| formula | system | method | remark | quadrupole coupling C_Q of ¹⁷O [MHz] |
|---|---|---|---|---|
| a-InGaZnO₄ (low density, 4.75 g/cc) | O atom (bonded to 4 Zn; 2.87 Å from the defect) at an O vacancy (charge +2; the missing O was bonded to 2 In and 1 Zn; nearest metals Zn at 2.4 Å, Zn at 2.8 Å, In at 2.9 Å, Ga at 3.9 Å and Zn at 4.0 Å) | HSE06 on r²SCAN geometries | such values missed their lab check; a learned potential made the glass; includes a lasting rearrangement of the glass; the sign means little, as η is near 1 | 2.13 |